Calculations on thermal PtSi ALD on PtSi(011) (Si termination, b < a < c) with Pt(PF3)4 as the precursor and SiHCl3 followed by H2 as co-reactants (doses: 10 Pa for 2 s then 100 Pa for 10 s then 100 Pa for 10 s, with 5 s purges) with a mean-field microkinetic model on optB88-vdW//rev-vdW-DF2 (worse than guessing on published processes) (remark: this model missed its lab check; growth from the precursor alone may be false; saturation is unsure, as dense layers rebuild the surface; unlimited, CVD-like growth from an endless supply of gas, off the film's composition) yield a net Pt growth per cycle at 400 °C of 45 atoms/nm² and a net Si growth per cycle at 400 °C of 0.053 atoms/nm².